Compound	Space group	System	Method	Remark	Result
TiHfLaNaO6	F-43m	-	PBEsol	-	E_form -3.11 eV atom⁻¹
lithium tantalum niobium oxide (Li2TaNbO6)	C2	under uniaxial strain of +2% in the [010] direction, other dimensions fixed	PBE	-	CBM effective mass 2.27 m_0
indium arsenide (InAs)	P4/nmm	-	PBE+D3(BJ)	doubtful	average vF 5.138 10⁵ m/s
lead zirconium tin oxide (Pb2ZrSnO6)	Cm	-	LAK	doubtful: it includes the strain energy of another functional's geometry	E_form -2.31 eV atom⁻¹
cobalt silicide (Co3Si2)	P-6m2	-	PET-OMat-S (machine-learned potential)	-	volume 11.9 Å³/atom
GaInAsI	P-6m2	-	rev-vdW-DF2	-	calculated minimum direct band gap 0.206 eV
PtHf4C4Sn	P3m1	-	PET-OMat-S (machine-learned potential)	-	E_form -0.23 eV atom⁻¹
intermetallic PtNiAgCu5	Pmm2	-	SevenNet-0 (machine-learned potential)	-	K0 152 GPa
zinc gallium aluminum oxide (Zn2GaAl3O8)	Cm	-1% axial strain in the [001] direction	SevenNet-l3i5 (machine-learned potential)	-	ΔE vs. the undeformed cell 0.470 meV/atom; axial stress under uniaxial loading (tensile positive) -1.461 GPa
CdI2-type VTe2	-	+1% axial strain in the [0001] direction	PBE+rVV10L	-	magnetic moment per atom 0.23 μB per atom
intermetallic CuCo	P-6m2	at the lattice parameters of RhCo	PBE	-	ωp ∥ c 5.720 eV; orientationally averaged ρλ figure of merit 7.478 10⁻¹⁶ Ω m²; product of resistivity and electron mean free path in the ab plane 6.713 10⁻¹⁶ Ω m²; ρλ figure of merit for c-axis transport 9.681 10⁻¹⁶ Ω m²
PbGe2SiO8	Cmm2	-	PBEsol	-	direction-averaged hole mass mh (harmonic mean) 1.444 m_0; G_VRH 106.3 GPa; E_VRH 273.4 GPa